Simulation summary

NiPtAl2 (P4/mmm, No. 123); LDA; formation energy per atom: -0.8 eV/atom
SrZnC2O6 (R-3, No. 148); HSE; atomic volume: 12 Å³ per atom
Hf4MgC2As (P-6m2); GGA-PBEsol; DOS near EF (about ±0.2 eV): 0.622 states/eV per atom
MnCuZn6 (P4/mmm, No. 123), (001) plane strained biaxially by +3%; r²SCAN; total magnetic moment per atom: 0.4 Bohr magnetons per atom
BaNi2Zn3 (Cmcm, No. 63); r²SCAN; DOS near EF (about ±0.4 eV): 0.549 states/eV per atom
C4H12Br4FeAs (F-43m), at 2 GPa; r²SCAN+rVV10; total magnetic moment per atom: 0.2 Bohr magnetons per atom
rock-salt HgSe (Fm-3m), at 6 GPa; rSCAN; DOS near EF (about ±0.2 eV): 0.442 states/eV per atom; mean carrier speed at the Fermi energy: 6.534 10⁵ m/s
Co4Ga3Pb (P4/mmm, No. 123); OFR2 (remark: doubtful: it includes the strain energy of another functional's geometry); formation energy per atom: 0.0 eV/atom
Ni2Ge (P63/mmc, No. 194), uniaxial [11-20] strain of -1.6%; v2-sregTM; DOS near EF (about ±0.2 eV): 0.604 states/eV per atom
Ni3CoSn3 (Cm, No. 8); GGA-PBEsol; total magnetic moment per atom: 0.2 Bohr magnetons per atom
CsRbBa2P2 (P-4m2, No. 115); r²SCAN; calculated minimum direct band gap: 1.242 eV
Ta6MoW4Ru (Imm2, No. 44); mBEEF; DOS near EF (about ±0.4 eV): 0.542 states/eV per atom
CdGaSbSe (R3m, No. 160); RPA@r²SCAN; formation energy per atom: -0.5 eV/atom
CoPt5Zn4 (P4/mmm, No. 123), +1% biaxial strain parallel to (001), zero out-of-plane strain; GGA-PBEsol; total magnetic moment per atom: 0.2 Bohr magnetons per atom
PdRh3Ni4As2P2 (Amm2, No. 38); HSE; calculated band gap: 0.0 eV
MnIr2 (C2/m, No. 12); MACE-MPA-0 (machine-learned potential) (remark: not the ground state); incompressibility: 182 GPa